monoclinic CSeY$_3$ in C2/c | r²SCAN | net magnetization 0.0 μB per atom
trigonal Cd$_2$F$_9$K$_3$Na in P$\bar{3}$m1 | r²SCAN | net magnetization 0.1 μB per atom
cubic Cl$_6$GdK$_2$Na in Fm$\bar{3}$m | r2SCAN+rVV10 | cell volume per atom 29 Å³ per atom
orthorhombic F in Cmce | r2SCAN+rVV10 | energy offset between the first and second valence bands 0.00 eV
rhombohedral BaPtSi$_2$ in R$\bar{3}$m | r²SCAN | cell volume per atom 22 Å³ per atom
monoclinic O$_6$Sr$_2$TiV in C2/m | r2SCAN+U | magnitude of C$_Q$(Ti) 7.03 MHz | Ti NQR frequency ν$_{NQR}$ (highest line) 1.50 MHz | vanadium electric field gradient (V$_{zz}$) 9.00 ×10²¹ V/m² | V quadrupolar asymmetry parameter η$_Q$ 0.44 | magnitude of C$_Q$(V) 11.3 MHz | V NQR frequency ν$_{NQR}$ (highest line) 2.38 MHz
rhombohedral CdHO$_3$P in R$\bar{3}$ | r²SCAN | C11 99.5 GPa | C12 52.9 GPa | C13 51.2 GPa | C33 97.2 GPa | C44 28.5 GPa | C14 -8.9 GPa
tetragonal Ge$_4$MnRh$_3$Y$_2$ in P$\bar{4}$m2 | r²SCAN | bulk elastic modulus 132 GPa
monoclinic Hf$_4$PSe$_5$ in C2/m | r²SCAN | ε$_2$^inter(0.5 eV) 5.4 | ε$_2$^inter(0.75 eV) 0.90 | ε$_2$^inter(1 eV) 0.47 | ε$_2$^inter(1.25 eV) 5.1 | ε$_2$^inter(1.5 eV) 13 | ε$_2$^inter(2 eV) 18
CsCrP2O8 in P-3 | r2SCAN+U | nearest-neighbour bond length d(P–O) 1.50 Å | nearest-neighbour bond length d(Cr–O) 1.87 Å | nearest-neighbour bond length d(Cs–O) 3.12 Å
tetragonal BiNi$_2$Sr$_5$ in I4/mcm | r²SCAN | C11 47.0 GPa | C12 20.3 GPa | C13 21.7 GPa | C33 35.6 GPa | C44 18.5 GPa | C66 12.0 GPa
monoclinic Cl$_{11}$Hg$_5$Tl in C2/m | r2SCAN+rVV10 shifted to the HSE06 gap | direct-transition absorption onset at α = 1 × 10⁴ cm⁻¹ 4.36 eV | calculated optical absorption onset relative to E$_g$ 0.65 eV | direct-transition absorption onset at α = 10 × 10⁴ cm⁻¹ 4.91 eV | α$_{dir}$(589 nm) 0.00 per μm | limiting efficiency of a 0.5-micrometre-thick solar cell based on the direct absorption spectrum 0.0 %